First-principles data

## KSrAsCl6 (P312)
r²SCAN+rVV10 results
mh (∥ ab): 7.9 m₀
hole effective mass along the c axis: 2.8 m₀

## Nb2Pt3S8 (Pbam)
r²SCAN results
platinum 5d occupation number per atom: 8.5
occupied Pt 5d band center relative to the valence band maximum: -3.51 eV
niobium 4d occupation number per atom: 3.9
sulfur 3p occupation number per atom: 4.4
occupied S 3p band center relative to the valence band maximum: -3.33 eV

## LiInUSe3 (P2_1/m)
r²SCAN+rVV10 results
U-site μ_spin magnitude (incl. SOC): 1.85 Bohr magnetons

## K2TlSeS (P2_1/m)
r²SCAN+rVV10 results
average QTAIM atomic volume of K: 22.6 Å³
average QTAIM atomic volume of Tl: 28.2 Å³
average QTAIM atomic volume of Se: 41.6 Å³
average QTAIM atomic volume of S: 41.0 Å³

## Ca2Cu3Al (P63/mmc)
r²SCAN results
average QTAIM atomic volume of Ca: 13.8 Å³
average QTAIM atomic volume of Cu: 21.0 Å³
average QTAIM atomic volume of Al: 17.5 Å³

## Mn2FeInN (P4/mmm)
r²SCAN results
formation enthalpy: -0.24 eV per atom

## LiCe5S8 (I-4)
r²SCAN results
E(VB) − E(VB−1) in the spin channel of the valence-band maximum: 0.00 eV
depth of the opposite-spin valence-band top below the VBM: 1.44 eV

## C16H13N3O5S (P-1)
r²SCAN+rVV10 results
hole effective mass mh* at 6° from [010]: 31 m₀

## CaPd7Sb2 (I4/mmm)
r²SCAN results
average QTAIM atomic volume of Ca: 11.5 Å³
average QTAIM atomic volume of Pd: 19.3 Å³
average QTAIM atomic volume of Sb: 18.7 Å³

## SrMn4Sb12 (Im-3)
r²SCAN results
closest Mn–Sb contact distance: 2.74 Å
closest Sr–Sb contact distance: 3.61 Å

## CdSnGeO5 (C2/c)
r²SCAN results
convex hull distance ΔE_hull: 4 meV per atom
energy of cohesion: 4.53 eV per atom
crystallographic density Dx: 6.25 g/cm³
ΔHf (incl. SOC): -1.721 eV per atom

## SrBiGaO4 (Cmcm)
r²SCAN results
average QTAIM atomic volume of Sr: 17.1 Å³
average QTAIM atomic volume of Bi: 20.8 Å³
average QTAIM atomic volume of Ga: 9.1 Å³
average QTAIM atomic volume of O: 16.1 Å³